According to r2SCAN-D4//ωB97X-D3(BJ), the encounter complex of Pt(CH3)2(CO) and N2H4 en route to the oxidative-addition product Pt(CH3)2(NH2)2(CO) in the gas phase (S = 0) (remark: not checked against measurements) has a ΔH_298 with respect to the isolated reactants of -118.6 kJ mol⁻¹.